Computed values

At the HSE06+BSE level, cubic barium zirconium oxide [#221] (+1.5% [110]/[001] shear strain) shows a refractive index at 589 nm with excitons of 2.260.
At the HSE06+BSE level, barium metatantalate (BaTa2O6) [#123] (in the unit cell of SrTa2O6) shows a refractive index at 589 nm with excitons of 2.327.